Calculated properties

[r2SCAN meta-GGA] CuSrBaO₃ (Imm2): bulk modulus = 98 GPa
[r2SCAN meta-GGA] Ga₂InAgLa (I4̄m2): bulk modulus = 77 GPa
[r2SCAN meta-GGA] YKSiS₄ (P2₁): bulk modulus = 27 GPa
[r2SCAN meta-GGA] AlTiB₄ (Immm): bulk modulus = 225 GPa
[r2SCAN meta-GGA] Cu₂ZrMg (P6₃/mmc): bulk modulus = 107 GPa
[r2SCAN meta-GGA] Ga₄Cu₂Ca₃ (C2/m): bulk modulus = 52 GPa
[r2SCAN meta-GGA] Nb₃LiCl₈ (Cmce): bulk modulus = 24 GPa
[r2SCAN meta-GGA] IrRh₄Mg₅ (P4/mmm): bulk modulus = 134 GPa
[r2SCAN meta-GGA] TiZrGe (I4/mmm): bulk modulus = 132 GPa
[r2SCAN meta-GGA] Mo₂TiScC₃ (Cm): bulk modulus = 196 GPa
[r2SCAN meta-GGA] FeMoP (Pnma): bulk modulus = 284 GPa
[r2SCAN meta-GGA] α-NaSbS₂: bulk modulus = 26 GPa